Computed values

At the DFT-LDA level, GaNi6Al in No. 123 shows a calculated Eg of 0.00 eV.
According to PBEsol+DMFT, MnRuPtGa in R3m has a calculated Eg of 0.00 eV.
According to DFT-LDA, neptunium monoselenide (NpSe) in No. 221 has a magnetization M of 2.24 μB/atom.
At the MS-B86bl level, Al3Cu8CoTi4 in No. 123 shows a magnetization M of 0.32 μB/atom.
At the PET-OMat-S (machine-learned potential) level, VAu5Ag2 in I4/mmm shows a formation energy of -0.02 eV atom⁻¹.
At the GGA-PBEsol level, InMgCl5 in No. 71 shows an onset of the high-absorption region (α ≥ 10/μm) of 2.984 eV, a 589 nm reflectivity of 12.82 %, an optical constant n at 589 nm of 2.115, an extinction coefficient at 589 nm of 0.017, an optical constant n at 193 nm of 1.842 and an extinction coefficient at 193 nm of 0.860.
At the GGA-PBEsol level, IrLa2O5 in No. 87 ((100) plane strained biaxially by -1.6%) shows a V/N of 14.1 Å³ per atom.
According to PET-OMAD-S (machine-learned potential), NaLuTe2 in P3m1 (P3m1 order with 38% unlike pairs) has an isotropic aggregate VS of 1.310 km/s and a Debye characteristic temperature from elastic data of 141.2 K.
According to r²SCAN+D3(BJ), Sn2PSe2 in No. 166 (-0.8% uniaxial deformation along [11-20]) has a V/N of 24.2 Å³ per atom.
According to PET-OMAD-S (machine-learned potential), In3Nb5 in No. 65 (remark: without LO-TO splitting) has a highest optical phonon frequency at Γ of 225 cm-1.
At the TM level, Sn2NbS3Se3 in No. 146 (remark: doubtful: the average over energy may be far from the value at the Fermi level itself, and can even change the other way) shows an average DOS within approximately ±0.2 eV of the Fermi level of 0.233 states/eV per atom.
At the HISS level, AlYSi2 in No. 164 shows a V/N of 19.4 Å³ per atom.